DFT results

According to r2SCAN meta-GGA, Al5Sb2PAs2 (space group Cm) (remark: doubtful: it includes the strain energy of another functional's geometry) has an E_mix (ref. Al5P3As2 and Al5Sb3As2, both Imm2) of 23.28 meV atom⁻¹.